DFT results

Crystal, Space group, Case, Method, Remark, Result, lab value
trigonal Sn4S4SeTe3, "P3m1, No. 156", -1% (0001) biaxial strain, r2SCAN+D3(BJ), -, strain normal to the (0001) plane 0.796 %, -
orthorhombic Ti4Mn2Rh4Au2Al3Ga, "Fmm2, No. 42", -, r2SCAN+SOC, -, calculated band gap 0.0 eV, -
rhombohedral Sc4SSe3Te2, "R3m, No. 160", -, rev-vdW-DF2, -, hole mass (harmonic mean over directions) 0.389 m_e, -
orthorhombic RhCoPtAl, "Pmmm, No. 47", ↑↑ spin arrangement, vdW-DF2, doubtful: it relaxed to a cell whose proportions differ from the given one's by over 8%, density of states within about 0.4 eV of the Fermi level 1.157 states/eV per atom; spin polarisation near the Fermi level -46.71 %; largest spin moment on one atom 1.766 μB, -
tetragonal SnTe3, "P4/nmm, No. 129", -, MS2, -, density of states within about 0.2 eV of the Fermi level 0.452 states/eV per atom, -
rhombohedral Nb2GeSe2, "R-3m, No. 166", [1-100] axis strained uniaxially by -1.2%, r2SCAN+D3(BJ), -, mean transverse strain 0.403 %, -
rhombohedral In4NAs2Sb, "R3m, No. 160", -, DFT (r2SCAN), -, density of states within about 0.2 eV of the Fermi level 0.109 states/eV per atom, -
trigonal Cd4SnSiO8, "P3m1, No. 156", -, SevenNet-l3i5+D3(BJ) (machine-learned potential), without LO-TO splitting, highest zone-center phonon 857 cm-1, -
monoclinic LuInSc2Tl4Se8, "C2/m, No. 12", P = 1 GPa, DFT (r2SCAN), -, longest distance from Se to its first shell of neighbours 2.797 Å; change in volume -2.035 %, -
monoclinic ZrO2, "C2/m, No. 12", -, HSE06@PBE, -, calculated band gap 6.4 eV, ZrO2 (phase not stated): band gap = 5.8 eV (gate oxide)
trigonal Ta2Sn3Te10, "P-3m1, No. 164", +2% (0001) biaxial strain, BEEF-vdW, -, density of states within about 0.4 eV of the Fermi level 0.577 states/eV per atom, -
tetragonal MnRh5Cu2, "I4/mmm, No. 139", -, HSEsol, -, density of states within about 0.2 eV of the Fermi level 0.670 states/eV per atom; spin polarisation near the Fermi level 28.58 %; largest spin moment on one atom 4.176 μB, -